DFT results

We ran DFT (PBE) on Sc$_{2}$InN$_{3}$ (P$\bar{3}$m1) and found that its lowest ω$_{opt}$(Γ) (< 0 if imaginary) is 112.2 1/cm. When TaMo2Cu2Al6 (Cm) is calculated with PET-OMat-S (machine-learned potential), the lowest ω$_{opt}$(Γ) (< 0 if imaginary) is 83.75 1/cm. When Si2CGe (P3m1) (-1.2% uniaxial strain along [0001]) is calculated with DFT (PBEsol), the lowest ω$_{opt}$(Γ) (< 0 if imaginary) is 96.00 1/cm. We ran DFT (r2SCAN) on Zr$_{3}$PbO$_{4}$F$_{6}$ (Fm$\bar{3}$m) (4 GPa) and found that its lowest ω$_{opt}$(Γ) (< 0 if imaginary) is 61.89 1/cm. We ran DFT (PBEsol) on antifluorite sodium selenide and found that its lowest ω$_{opt}$(Γ) (< 0 if imaginary) is 160.7 1/cm, its mean electronic dielectric constant ε$_{∞}$ is 3.968, its polarization-averaged long-wavelength refractive index is 1.992 and its double refraction (n$_{e}$ − n$_{o}$) is 0.000. We ran DFT (PBE) on Ni3S2 (R32) and found that its lowest ω$_{opt}$(Γ) (< 0 if imaginary) is 182.2 1/cm. We ran DFT (PBEsol) on SiO2 (Fd-3m) (+1% biaxial strain in the (111) plane, other dimensions held) and found that its lowest ω$_{opt}$(Γ) (< 0 if imaginary) is 13.98 1/cm. We ran GFN1-xTB (tight binding) on SnSi$_{9}$ (R3m) and found that its lowest ω$_{opt}$(Γ) (< 0 if imaginary) is 41.68 1/cm. We ran DFT (PBEsol) on Hf2N2S (P63/mmc) (-4.5% biaxial strain in the (0001) plane, other dimensions held) and found that its lowest ω$_{opt}$(Γ) (< 0 if imaginary) is 65.60 1/cm. We ran PET-MAD-S 1.6 (machine-learned potential) on Zr$_{3}$C$_{2}$ (P6$_{3}$/mmc) and found that its lowest ω$_{opt}$(Γ) (< 0 if imaginary) is -27.33 1/cm. When MoWS$_{3}$Se (P3m1) (uniaxial strain ε = -4.5% along [0001]) is calculated with PBE+D3(BJ), the lowest ω$_{opt}$(Γ) (< 0 if imaginary) is 44.20 1/cm. When InAl$_{3}$ (Pm$\bar{3}$m) (biaxial ε$_{∥}$ = +0.75%, (111) plane) is calculated with DFT (PBE), the lowest ω$_{opt}$(Γ) (< 0 if imaginary) is 71.12 1/cm.